Calculated properties

According to TASK on r2SCAN+rVV10 geometries, a shorted capacitor of tetragonal (P4mm) BaTiO3 (001) between Ru(0001) electrodes (11 cation planes thick, ending in TiO2, hcp Ru strained to fit the film, abrupt single-domain model) (remark: the same calculation in HSE06 missed its lab check; carriers spilled into the film in r2SCAN+rVV10, so barriers and fields reflect a pinned band edge, not the interface) has an E<sub>C</sub> − E<sub>F</sub> at the interface that the polarisation points away from of 0.10 eV, a Schottky barrier for electrons Φ<sub>Bn</sub> (P toward the contact) of -0.27 eV, a φ<sub>Bp</sub> at the interface where P points from the electrode into the film of 2.49 eV and a Φ<sub>p</sub> (P pointing toward the interface) of 2.87 eV. According to HSE06 ΔSCF on r2SCAN geometries, F on O's site next to Ge on Ga's site in β-Ga2O3 in C2/m (charge 0, on the O site with 3 Ga at 1.84 to 1.94 Å and the Ga site with 4 O at 1.84 to 1.87 Å, atom: Ge with 3 O at 1.84 to 1.91 Å and 1 Ga at 2.60 Å, part of the defect) (remark: such values missed their lab check) has a Ge 2p XPS chemical shift vs. Ge on the Ga site (q = +1) of -1.90 eV. According to hybrid DFT (HSE06), interstitial H in amorphous In-Sn oxide (In:Sn = 9:1) (153-atom sample no. 6, Fermi level at the conduction band minimum, against ½H2) (remark: a learned potential made the glass; not checked against measurements; includes a lasting rearrangement of the glass) has an energy of formation at the most favourable site as a hydroxyl group with two neighbouring trapped electrons (charge -1) of 0.28 eV. At the r2SCAN+rVV10 level, the reaction Si-C + CH3OH → Si-OCH3 + H-C of one molecule with one Si-C bond in non-crystalline SiBCN with 8 atom % H (represented by Si<sub>28</sub>B<sub>24</sub>N<sub>54</sub>C<sub>8</sub>H<sub>10</sub>) (attack at the Si of one SiN2C2 unit, 1.9 Å bond taken as typical, leaving C attached to 2 B and 2 Si at 95°, 115° and 130° to this bond) (remark: this method missed its lab check on reaction energies; the glass is a bond-switching model; other bonds change too; this glass's gap and easiest reactions may be those of defects; the attacked bond doesn't fully break) shows a change in Gibbs free energy on reaction at 1 bar per gaseous species and 25 °C of 3.11 eV, a change in Gibbs free energy on reaction at 1 bar per gaseous species and 400 °C of 3.89 eV and a change in Gibbs free energy on reaction at 1 bar per gaseous species and 900 °C of 4.89 eV. According to DFT (r2SCAN), ZnS in P63mc (wurtzite structure, in tension along [2-1-10], other stresses relaxed) has a ΔV/V<sub>0</sub> at 1% tensile strain of 0.4 %, a ΔV/V<sub>0</sub> at 2.5% tensile strain of 1.0 %, a ΔV/V<sub>0</sub> at 5% tensile strain of 1.9 %, a ΔV/V<sub>0</sub> at 7.5% tensile strain of 2.6 %, a ΔV/V<sub>0</sub> at 10% tensile strain of 3.3 % and a ΔV/V<sub>0</sub> at 12.5% tensile strain of 3.8 %. At the PBEsol ΔSCF on r2SCAN+rVV10 geometries level, an O atom (bonded to C, and to Al of the surface) of intact adsorbed acetylacetone (enol) on α-Al<sub>2</sub>O<sub>3</sub> with a hydroxylated (0001) facet carrying terminal OH at 5.1 nm⁻² and bridged OH at 5.1 nm⁻² (surface coverage 0.73 nm⁻²) (remark: not checked against measurements; a bond of the surface opens) shows a core-level shift (CLS) of O 1s with respect to O bound to C in the free acetylacetone molecule of 1.10 eV. At the r2SCAN+rVV10 level, wurtzite-type AlN with indium substituted on 12.5% and gadolinium on 12.5% of the cation sites (zero external stress, single Al<sub>36</sub>In<sub>6</sub>Gd<sub>6</sub>N<sub>48</sub> SQS cell, lowest-lying free (unconstrained) switching path found, 48-f.u. cell) (remark: 4f levels left out) shows a V/N<sub>cation</sub> at the transition state of 24.20 Å^3, a c/a at the transition state of 1.619 and a theoretical electronic band gap (at the transition state) of 2.84 eV. At the r2SCAN+rVV10 level, the etch step (*N)SiCl3 + HF(g) → *NH + SiCl3F(g) (HF breaking the last Si-N back bond; once the site has reacted with 2 HCl) on β-Si3N4(0001) with 6.0 Cl and 6.0 NH per nm² (1.50 nm² cell) (remark: includes the strain of a crowded layer) shows a Si-F distance at the transition state (a bond that the reaction forms) of 2.73 Å, a N-H distance at the transition state (a bond that the reaction forms) of 1.18 Å, a scissile F–H bond length in the transition structure of 1.28 Å, a scissile Si–N bond length in the transition structure of 1.85 Å and a transition-state imaginary frequency ν‡ (lower limit) of 387 cm^-1. At the DFT (r2SCAN) level, Re diffusion along the (10-11)[1-210] symmetric tilt grain boundary in hcp Ru (remark: this method missed its lab check) shows an energy barrier for migration along [1-210] of the pair formed by Re on a Ru site and a Ru vacancy of 2.00 eV and an energy barrier for migration along [10-1-2] of the pair formed by Re on a Ru site and a Ru vacancy of 2.61 eV. According to DD-r2SCAN, the Sr<sub>Hf</sub>-Vac<sub>O</sub> associate in monoclinic HfO<sub>2</sub> in P2<sub>1</sub>/c (lowest-energy structure taken separately for each charge) (remark: not checked against measurements) has an E(0/−) - E<sub>VBM</sub> of 4.78 eV, a pressure dependence of the (0/-1) level above E<sub>V</sub>, d(E<sub>T</sub> − E<sub>V</sub>)/dP of 3 meV/GPa and a rate of change with pressure of E<sub>C</sub> − E<sub>T</sub> for the (0/-1) level of 5 meV/GPa. At the PBEsol ΔSCF on r2SCAN+rVV10 geometries level, a surface Ti atom (bonded to 5 N, and to C of the adsorbate; level with the adsorbate-free surface's top heavy atom; one of 2 alike) beside reacted NiCp2 (split into C5H5Ni (on N) and C5H5 (on Ti)) on clean (100) surface of TiN (surface coverage 0.86 nm⁻²) (remark: its lab check passed, but had no case like this; other products may be lower) shows a ΔE<sub>B</sub>(Ti 2p3/2) relative to the substrate line of 0.17 eV. According to hybrid DFT (HSE06), Ti on Zr's site next to interstitial O in monoclinic ZrO2 in P21/c (charge -1, spin 1/2, about C1 symmetry, nucleus: Zr with 8 O at 2.07 to 2.35 Å, 2.13 Å from the atom with the most spin) (remark: this charge is never the stable one; the isotropic part lacks core polarization) has an anisotropic component (A∥ − A<sub>iso</sub>)/2 of the ⁹¹Zr hyperfine tensor of 0.39 MHz. According to hybrid DFT (HSE06), an O vacancy holding one H (charge 0; as H on metal; the missing O was bonded to 1 In, 1 Ga and 1 Zn; nearest metals Zn at 1.7 Å, Ga at 2.0 Å, In at 2.6 Å, Ga at 3.1 Å and Ga at 3.3 Å) in amorphous multicomponent oxide with In, Ga and Zn cations in a mole ratio of 1:2:1 (remark: not checked against measurements; a learned potential made the glass; it may ionize in a larger cell) has an energy above the average of the two neighbouring charge states (positive values indicate a form that is never stable) of 0.63 eV. According to RPBE//rev-vdW-DF2, SiH<sub>2</sub>CH<sub>3</sub> on Ni/Si-terminated NiSi(111) with 2.6 preadsorbed Si atoms per nm² (slab cell with a surface area of 1.16 nm²) (remark: the same calculation in rev-vdW-DF2 missed its lab check on clean surfaces) has a formation energy taking CH<sub>4</sub>(g), SiH<sub>4</sub>(g) and H<sub>2</sub>(g) as reference states of 0.05 eV and a ΔΔE_ads vs. clean surface (positive = weaker binding) of 0.20 eV. At the PBEsol on rescaled r2SCAN geometries level, a pair of carbon and nitrogen interstitials in cubic Co in Fm-3m (108-site cell, pair separation 4.32 Å, no common host neighbours, C with 6 and N with 6 Co neighbours) (remark: not checked against measurements) shows a binding energy of the complex (positive if association is favoured) of -0.051 eV. At the HSE06 on r2SCAN geometries level, crystalline InGaZnO<sub>4</sub> (R3m) at a substitutional As doping level of 1.4×10²¹/cm³ (Zn-site fraction 11.1%) (Ga/Zn layered crystal (distinct Ga and Zn layers), neutral dopant superlattice, pristine r2SCAN lattice constants, dopant site symmetry 1, without spin-orbit coupling) (remark: not checked against measurements) shows a theoretical band gap of the pristine host of 2.995 eV. At the r2SCAN with HSE06 band edges level, a Sr<sub>Al</sub> center in cubic Ga<sub>7</sub>AlAs<sub>8</sub> in F-43m (ordered phase of the alloy, optimal growth conditions for incorporation, chemical potentials of -2.57 eV (Sr) and -1.14 eV (Al) relative to their elemental references) (remark: not converged with the cell's size; not checked against measurements) shows a defect formation energy at the valence band maximum (q = 0) of 3.18 eV, a defect formation energy at the valence band maximum (q = -1) of 3.69 eV and a formation energy ΔE<sub>f</sub> with the Fermi level at the center of the bandgap of 2.94 eV. At the r2SCAN+rVV10 level, trisilylamine adsorbed on fluorinated rutile SnO2(110), with 4.7 terminal F and 4.7 bridging F per nm² (molecularly adsorbed at 0.78 per nm²) (remark: the gap nearly closes, so it's sensitive to the cell and method; at best metastable, as a reacted form is lower in r2SCAN+rVV10) shows a total Bader charge summed over the adsorbate atoms, net of nuclear charge of 0.33 e and an adsorption-induced vacuum level shift of -1.01 eV. At the CCSD(T)//ωB97X-D3(BJ) level, the gas-phase ion-pair formation e⁻ + SeMe(tBu) → SeMe⁻ + tBu⁺ + e⁻ (remark: not checked against measurements) shows a thermodynamic threshold energy at 0 K of 7.63 eV. At the DFT (r2SCAN) level, Se diffusion along the Σ5(210)[001] STGB in fcc Ag (remark: this method missed its lab check) shows an energy difference between the substitutional Se–vacancy pair on Ag sites and the most stable state of Se there of 0.16 eV. At the RPBE-D3//r2SCAN+rVV10 level, ClF<sub>3</sub> adsorbed on hydroxylated bixbyite Y<sub>2</sub>O<sub>3</sub>(111) with 3.1 × 10¹⁴ bridging OH per cm² (molecularly adsorbed at 0.52 per nm²) (remark: not checked against measurements; at best metastable, as a reacted form is lower in r2SCAN+rVV10) shows an adsorption energy (negative if bound) of -1.97 eV. According to optB86b-vdW, a bilayer of α-In2Se3-type In2Te3 (fourfold side down) on α-In2Se3-type In2Te3 (fourfold side up) midway between AcBbA BaAcB and AcBbA CbBaC stacking (site order: bottom to top, uppercase = anion) (remark: not checked against measurements; a layer's own planes begin to slip between the stable stackings; sensitive to the choice of valence shells) has an energy relative to AcBbA BaAcB stacking of 20.03 meV per unit cell. According to DFT (r2SCAN), an O atom (bonded to 3 Ga; 3.55 Å from the defect) at interstitial H (charge -1; as H on metal; nearest metals Ga at 1.5 Å, Ga at 3.3 Å, Zn at 3.3 Å, Ga at 3.3 Å and Ga at 3.4 Å) in amorphous Ga-Zn mixed oxide with a molar Ga-to-Zn ratio of 2:1 (remark: such values missed their lab check; a learned potential made the glass; usually not the lowest form at this charge; includes a lasting rearrangement of the glass; the sign means little, as η is near 1) has a ¹⁷O NMR quadrupolar coupling parameter C_Q of 4.77 MHz and an electric-field-gradient (EFG) asymmetry η of 0.91. At the DFT (r2SCAN) level, wurtzite-type AlN with zinc substituted on 8.33% and zirconium on 8.33% of the cation sites (Al<sub>40</sub>Zn<sub>4</sub>Zr<sub>4</sub>N<sub>48</sub> SQS (one configuration), (0001) film strained biaxially by +2%, homogeneous +P to -P or reverse switching through the layered hexagonal structure) (remark: not checked against measurements) shows a polarization switching barrier of 237.4 meV per formula unit, a total energy change on polarization reversal with the dopant configuration frozen of -1.1 meV per formula unit and a half the switched polarization along c of 115.1 μC/cm2. According to LAK ΔSCF on r2SCAN geometries, an In atom (neighbours O at 2.11, 2.13, 2.17, 2.20, 2.28 and 2.44 Å; nearest metal Zn at 3.05 Å; 2.27 Å from the defect) at an O vacancy (charge +2; the missing O was bonded to 2 In and 2 Zn; nearest metals Zn at 2.1 Å, In at 2.2 Å, In at 2.3 Å, Zn at 2.5 Å and Ga at 2.7 Å) in melt-quenched amorphous InGaZnO<sub>4</sub> (quench rate 3 K/ps) (remark: not checked against measurements; a learned potential made the glass; includes a lasting rearrangement of the glass; without the cell's charged background, about 0.2 eV higher per unit of positive charge) has a ΔE<sub>B</sub>(In 3d) with respect to the pristine-film In average of 0.09 eV. According to HISS, V_Si near the interface of SiO<sub>2</sub> on the 4H polytype of SiC, (1-100) face (in 4H-SiC at 1.0 Å from interface 1, a (3C, 1O)-coordinated site) (remark: one site in one model; one charge is only metastable; includes a wider rearrangement of the stack; its rebonding leaves an atom further out short of a bond; not converged with the cell's size; the same calculation in HSE06 missed its lab check) has an ε(-2/-3) − E<sub>VBM</sub>, 4H-SiC of 4.08 eV and an ε(-3/-4) − E<sub>VBM</sub>, 4H-SiC of 3.85 eV. According to DFT (r2SCAN), interstitial Mo (Mo<sub>i</sub>) diffusion in rutile GeO<sub>2</sub> (path: the lowest for long-range travel along one line, charge +2) (remark: a rival form or path lies close; not checked against measurements) has a migration volume ΔV<sub>m</sub> = ∂E<sub>m</sub>/∂P of -4.3 Å^3. At the RPBE//r2SCAN+rVV10 level, the removal of one surface atom as Pd(g) on initially unpassivated palladium (111) surface with chlorine adsorbed to an areal density of 7.6 atoms/nm² (0.79 nm² slab cell) (remark: not checked against measurements; an upper bound; its electronic state is in doubt; r2SCAN+rVV10's magnetism here may be an artefact) shows a lowest removal energy found among the sites, with any ligands supplied by the surface of 3.21 eV. According to PBEsol on rescaled r2SCAN geometries, interstitial F (F<sub>i</sub>) diffusion in hexagonal Os in P6<sub>3</sub>/mmc (remark: not checked against measurements; reaching this path from the most stable site may cost more) has a 3D migration energy barrier E<sub>m</sub> without zero-point correction of 1.28 eV and a 3D diffusion barrier with r2SCAN zero-point correction of 1.25 eV. At the r2SCAN+rVV10 level, a top Ga atom (originally bonded to 5 F) carrying 3 SCH3 (the surface has 3 F fewer) on GaF3(01-12) at its fivefold site (2.01 nm² cell) (remark: a state may be metastable) shows a Bader charge of the Ga atom of 1.53 e, a total net charge on the ligands (Bader) of -0.78 e, an outward displacement of the Ga atom of 2.99 Å and a CN of Ga to the surface (remaining bonds, excluding ligands) of 0. According to DD-RSH-CAM, a Ce<sub>Y</sub> center in YAG (Y<sub>3</sub>Al<sub>5</sub>O<sub>12</sub>) has a nearest-neighbour Ce–O distance, charge state +1 of 2.27 Å, an off-center displacement of Ce (charge state +1) of 0.00 Å, a nearest-neighbour Ce–O distance, charge state 0 of 2.37 Å, an off-center displacement of Ce (charge state 0) of 0.01 Å, a nearest-neighbour Ce–O distance, charge state -1 of 2.42 Å and an off-center displacement of Ce (charge state -1) of 0.01 Å. According to RPBE//r2SCAN+rVV10, the reaction Sc* + 3 F* + 2 PMe3(g) → Sc vacancy + ScF3(PMe3)2(g) at a top Sc atom (originally bonded to 6 F) on ScF3(100) at its sixfold site (1.62 nm² cell) (remark: not checked against measurements; includes a rearrangement of the surface; the vacancy's form may be peculiar to r2SCAN+rVV10) has a ΔE<sub>rxn</sub> per atom removed (overall reaction) of 2.65 eV.